First-principles data

LDA gives C2PbSi [P-4m2] a lowest zone-centre optic mode frequency (negative when imaginary) of 194.7 1/cm.
GGA-PBEsol predicts that BaTaO3 [Pm-3m] has a Voigt–Reuss–Hill shear modulus of 100.5 GPa, a VRH Young's modulus of 257.4 GPa, a c11 of 386.2 GPa, a c12 of 99.89 GPa, a c44 of 79.09 GPa and a polycrystalline Poisson's ratio ν (Hill average) of 0.280.
GGA-PBEsol gives ClF3Sr2 [R3m] (remark: without LO-TO splitting) a highest-frequency Γ mode without LO–TO splitting of 331 1/cm.
PBEsol+D3 gives InGa2Al3P6 [Cm] (-1.6% uniaxial strain along [001]) a CBM effective mass of 0.36 m₀.